Simulation summary

crystal  space group  case  theory  remark  directional harmonic mean hole mass ⟨1/mh*⟩⁻¹ [m_e]
HfSiC2  R3m  +1.2% biaxial strain in the (0001) plane  SCAN  doubtful  1.060